When a neutral Sb vacancy (next to 8 Ti and 2 V) in Ti10VSb5 (C2) (32-atom cell, from the pure elements) is calculated with PBEsol, the energy of formation is 3.97 eV.
We ran HSE06 on the Sc(Mo) defect in wolframite-type magnesium molybdate (substituted fraction x = 1/4) and found that its unit-cell edge length a is 4.687 Å, its lattice constant b is 5.756 Å, its length of lattice vector c is 5.026 Å, its ⟨dNN⟩ (dopant site, 4-fold coordination) is 2.057 Å and its relative change in volume per atom is 4.046 %.
We ran WC on the (110) surface of Ti2FeCoSb2 (I-42d) (4.1 Å film) (remark: doubtful) and found that its work function φ is 3.92 eV.
When Al2CoCu2 (I4mm) is calculated with r2SCAN, the unit-cell edge length a is 2.951 Å, the length of lattice vector c is 14.03 Å, the crystal density is 6.526 g/cm³, the mean nearest-neighbour distance is 2.476 Å and the shortest interatomic distance is 2.414 Å.
We ran PET-OMat-S (machine-learned potential) on BaSrRh2Co2Sn4 (Imma) and found that its V/N is 22.3 Å³ per atom.
We ran PET-OMAD-S (machine-learned potential) on the (10-10) surface of Mg6PdRh2 (P-3m1) (7.8 Å thin film) and found that its surface energy γ is 1.33 J/m^2.
We ran SOGGA on the neutral V(Cu) defect in CuIn4Ir (P4/mmm) (simulation box of 24 atoms) and found that its density of states within about 0.4 eV of the Fermi energy is 0.461 states/eV per atom.
When the Br(Se) defect in Pt2RbSe3 (R-3m) (substituted fraction x = 1/12) is calculated with optPBE-vdW (remark: doubtful: it includes the strain energy of another functional's geometry), the ΔE_sub is 0.42 eV.
We ran vdW-DF-cx on the S(Cl) defect (next to 1 Mg and 2 Mn) in a sheet of Cl6Mg2Mn (substituted fraction x = 1/18) and found that its total magnetization of the cell is 14 μB and its largest single-site spin moment (m_max) is 4.485 μB.
We ran r2SCAN on the neutral As(Ga) defect (site 3 of 5) in AlAsGa5P5 (P3m1) (supercell size: 48 atoms, reference: pure elements) and found that its energy of formation is 2.59 eV.
When Al2LaPd4 (I4/mmm) is calculated with PET-OMat-S (machine-learned potential), the E_form is -0.85 eV atom⁻¹.
When S substituting for Te (site 1 of 3) in a sheet of Ta2Te3 (1 in 18) is calculated with PBEsol (remark: doubtful), the work function φ is 4.28 eV.
When the Ni(Cd) defect in cinnabar cadmium(II) telluride (doped with 16.7% nickel) is calculated with PBEsol, the length of lattice vector c is 9.962 Å, the ⟨dNN⟩ (dopant site, 4-fold coordination) is 2.531 Å and the relative change in volume per atom is -6.261 %.
When BaIrCu (C2/m) is calculated with PBEsol, the V/N is 23.6 Å³ per atom.
We ran WC on the (100) surface of Pb5Se2Te3 (Immm) (4.4 Å thin film) (remark: doubtful: it includes the strain energy of another functional's geometry) and found that its surface energy γ is 0.29 J/m^2.
We ran vdW-DF3-opt2 on the Li(Co) defect in CoO2Pt (R-3m) (substituted fraction x = 1/7) and found that its density of states within about 0.4 eV of the Fermi energy is 0.602 states/eV per atom.
We ran r²SCAN+SOC on Al3Cu2PtZr3 (P31m) and found that its density of states within about 0.4 eV of the Fermi energy is 0.490 states/eV per atom.
When the (010) surface of SbZr (Cmcm) (5.2 Å thin film) is calculated with HSE06 (remark: doubtful: it includes the strain energy of another functional's geometry), the surface energy γ is 0.96 J/m^2.
When the (010) surface of Pt2SnSr2 (C2/c) (8.9 Å thin film) is calculated with r2SCAN, the density of states within about 0.2 eV of the Fermi energy is 0.477 states/eV per atom.
When Ag2O7P2 (C2/m) is calculated with HSE06, the density of states within about 0.4 eV of the Fermi energy is 0.145 states/eV per atom.
We ran LDA on the (100) surface of CsCuSe (Cmcm) (8.2 Å thin film) and found that its E_vac − E_VBM is 2.99 eV.
When the (10-10) surface of Al3Ca3IrSi2 (P-62m) (11.8 Å thin film) is calculated with r2SCAN, the surface energy γ is 1.09 J/m^2.
When the Ag(Zn) defect in Pd4Si3Y2Zn (P-4m2) (substituted fraction x = 1/4) is calculated with r2SCAN, the unit-cell edge length a is 4.166 Å, the length of lattice vector c is 10.04 Å, the ⟨dNN⟩ (dopant site, 4-fold coordination) is 2.600 Å and the relative change in volume per atom is 0.711 %.
We ran PBEsol on the (11-20) surface of RbNdS2 (R-3m) (4.1 Å film) and found that its largest single-site spin moment (m_max) is 2.886 μB.